Computed values

We ran vdW-DF on MnTiO2Br2 (space group Pmm2) (+2% biaxial strain in the (001) plane, other dimensions held) and found that its net spin moment is 0.83 μ_B/atom.
When MoHfN2F2 (space group #115) is calculated with rVV10, the net spin moment is 0.33 μ_B/atom.